compound & symmetry & method & remark & result \\
\hline
VWC & P-3m1 & PET-MAD-S 1.6 (machine-learned potential) & - & K_0 268 GPa \\
CdZn3S3Te & Cm & Stillinger-Weber (force field) & - & min. optical phonon freq. at Γ (imag. as negative) 76.84 cm⁻¹ \\
PdV₂ & Fd-3m & PBEsol & - & D(E) averaged from about 0.2 eV below to about 0.2 eV above E_F 1.095 states/eV per atom; shear modulus (VRH average) 74.13 GPa; VRH Young's modulus 197.5 GPa; Drude plasma energy ħω_p averaged over directions 4.216 eV; product of resistivity and electron mean free path, averaged over directions 8.216 10⁻¹⁶ Ω m²; structural energy difference relative to the P4/nmm form 99.13 meV/atom \\
Pt₈Zr & I4/mmm & PBEsol & - & D(E) averaged from about 0.4 eV below to about 0.4 eV above E_F 0.831 states/eV per atom \\
ordered TlGaSe₁.₅Te₀.₅ & R3m & HSE06+D3(BJ) & - & calculated E_g 0.52 eV \\
In₃Ag₄Sn & P-6m2 & rVV10 & doubtful & D(E) averaged from about 0.2 eV below to about 0.2 eV above E_F 0.435 states/eV per atom \\
Pd₂TaTiSi₂ & Amm2 & r2SCAN & - & V/N 15.2 Å³ per atom \\
IrRuMgGe & F-43m & PBEsol & - & E_form -0.30 eV atom⁻¹ \\